[PBEsol] 2H-molybdenum disulfide [P63/mmc], N_S-Se_S, 2H, lattice at experimental values, defect charge 0, symmetry C1: mean distance from N to 3 Mo neighbours (for the defect's N) = 2.001 Å